Simulation summary

| Compound | Symmetry | Functional | Result |
|---|---|---|---|
| BaMn2Al9 | P6/mmm | r2SCAN | m(Ba) -0.04 μ_B; m(Mn) 1.96 μ_B |
| hcp palladium | P6₃/mmc | r2SCAN | m(Pd) 0.44 μ_B |